First-principles data

r²SCAN molecular dynamics run on reconstructed bare m-HfO2 (001), with O swapped for 2 Cl at 2.8 nm⁻², recoil ejection of Hf from the surface, kick along the outward normal to the Hf atom, which has 4 Hf-O and 2 Hf-Cl bonds to the surface and lies 3.39 Å below the highest atom, 1.06 nm² cell at 0 K, one trajectory after a recoil of 15.22 eV, the departing fragment being the kicked atoms with any ligands that hung on them, less any that have broken away (remark: may be off, as the trajectory didn't conserve energy well) finished: greatest force pulling the departing fragment back = 8.53 eV/Å, fragment rise at F_max = 0.74 Å